Computed values

Compound; System; Functional; Remark; Energy relative to the bulk rutile (P42/mnm) phase and free HCl at 0 K [meV per cation]; Energy of the crystal that it was cut from relative to the bulk rutile (P42/mnm) phase [meV per cation]
anatase TiO2 (112) (bulk I41/amd, free-standing slab, 6 cation layers); after adsorption of 1 HCl per 29 Å² on each of the two surfaces; PBEsol on r2SCAN+rVV10 geometries; "not checked against measurements; these methods wrongly put other TiO2 phases below rutile"; 17.4; -63.4